First-principles data

Br substituting for Se (site 1 of 4) in TaSe2 [P-6m2] (1 in 24) was studied in r2SCAN+D3(BJ), where its energy of substitution equals -0.40 eV.
A Ba_Rb center in RbCN5O2 [P1] (1 in every 4 substituted) was studied in r2SCAN (remark: doubtful), where its energy of substitution equals -2.34 eV.